First-principles data

1. gallium zinc oxide (amorphous, 2 Ga per 1 Zn), Ga atom (bonded to 4 O; 2.90 Å from the defect) at interstitial H (charge -1; as H on metal; nearest metals Ga at 1.6 Å, Zn at 2.1 Å, Zn at 2.8 Å, Ga at 2.9 Å and Zn at 3.5 Å): r²SCAN (remark: not checked against measurements; a learned potential made the glass; usually not the lowest form at this charge; includes a lasting rearrangement of the glass; without the cell's charged background, about 0.2 eV higher per unit of positive charge; with the core hole its sign may differ) Ga 1s binding energy shift in the initial-state approximation, relative to the Ga mean in the pristine film 0.18 eV, Ga 1s binding energy shift in the initial-state approximation, relative to the same atom without the defect -0.12 eV